| Crystal | Symmetry | lab value | Method | Remark | Result |
|---|---|---|---|---|---|
| tetragonal Sr2Li2H5Cl | #99 | - | r2SCAN | - | magnetization M 0.00 μ_B/atom |
| CsHfF5 | P4/mmm | - | r2SCAN | - | ρ_calc 4.45 g/cm³; decomposition energy (negative if stable) 64 meV/atom; atomization energy per atom 5.44 eV/atom |
| orthorhombic InLiSiO4 | #62 | - | the Bethe-Salpeter equation (on r2SCAN's bands, from G0W0's gap) | - | computed first bright exciton energy (based on the G0W0 gap) 6.04 eV |
| tetragonal BeSeO4 | #82 | - | r2SCAN | - | maximum phonon frequency ω_max at the Gamma point (no NAC) 906 1/cm; position of the strongest Raman peak between 120 and 400 cm⁻¹ 398 1/cm; Raman efficiency of the most intense line between 120 and 400 cm⁻¹ 74.4 10⁻⁹ per cm and steradian; total Raman dS/dΩ (non-LO modes, 120–400 cm⁻¹) 122.5 10⁻⁹ per cm and steradian; integrated intensity of the strongest Raman peak between 120 and 400 cm⁻¹ relative to the whole spectrum 16 % |
| tetragonal AgCsTe | #129 | - | DD-r2SCANH with spin-orbit coupling | - | computed band gap 1.95 eV |
| cubic Tl6Tm | #225 | - | PBEsol, Reuss's bound at 300 K | - | bulk modulus in the Reuss approximation at room temperature calculated with the PBEsol functional 39 GPa |
| orthorhombic GaAcH | #63 | - | r2SCAN | - | ρ_calc 7.64 g/cm³; atomization energy per atom 3.59 eV/atom; N(EF) 0.475 per eV per atom |
| trigonal Al4Ca3Si2 | #164 | - | PBE | - | computed band gap 0.00 eV |
| orthorhombic IrLuP | #62 | - | r2SCAN | - | mean atomic volume 16.2 Å^3/atom |
| monoclinic Bi3Se4Br | #12 | - | r2SCAN+rVV10 | - | ρ_calc 7.37 g/cm³; decomposition energy (negative if stable) 4 meV/atom; atomization energy per atom 3.00 eV/atom |
| tetragonal YSbTe4 | #129 | - | r2SCAN+rVV10 | - | heat of formation -0.71 eV/atom |
| rhombohedral ZrHf3O4Se4 | #146 | - | r2SCAN | - | computed Kane energy parameter of the lowest vertical band-to-band transition 0.12 eV |
| CsHfO(AsO4) | Pna21 | - | r2SCAN | - | static k value 10.7 |
| cubic CaCs2GeCl6 | #225 | - | HSE06 | - | computed direct gap Eg^dir 4.71 eV |
| AlB2-type ZrB2 | P6/mmm | formation enthalpy -326.6 kJ/mol (AlB2 type (C32)) | PBEsol | - | heat of formation -1.08 eV/atom |
| hexagonal CdRbSb | #187 | - | r2SCAN+rVV10 with independent particles and HSE06's gap, where absorption reaches 1 per μm | by direct transitions alone, 0.15 eV above the indirect gap | photon energy at which the absorption coefficient reaches 1 μm⁻¹ 0.77 eV |